First-principles data

Q: What does DFT-PBEsol give for hafnium substituting for titanium in TiW₆ (space group R3̄m, no. 166) (1 in 4)?
A: The density of states N(E) averaged over approximately EF ± 0.4 eV is 0.456 states/eV per atom.

Task: estimate the DFT-r2SCAN result for NiC₄N₂H₈O₄ (space group C2/m, no. 12).
Answer: hole effective mass (harmonic mean over directions) 1.403 m_0 and maximum spin magnetic moment on a single atom 1.677 Bohr magnetons